Formula & Symmetry & Functional & Result \\
\hline
LaMg2Ag4 & I4/mmm, tetragonal & HSE12s & average volume per atom 21.4 Å³/atom \\
CdZn4Se3Te2 & Imm2, orthorhombic & r²SCAN & average volume per atom 26.2 Å³/atom \\
ZrNbV2Ge2 & P4mm, tetragonal & LDA & DOS within ~0.2 eV of EF 0.447 states/eV per atom \\
Ca4SnP & P4/mmm & PBEsol & basal-plane ρλ 37.95 10⁻¹⁶ Ω m²; ρ0λ along c 27.23 10⁻¹⁶ Ω m²; polycrystalline Poisson's ratio ν (Hill average) 0.261; polycrystalline longitudinal sound velocity 4.920 km/s; transverse wave speed cT in a polycrystalline solid 2.799 km/s; ΘD (elastic) 298.1 K \\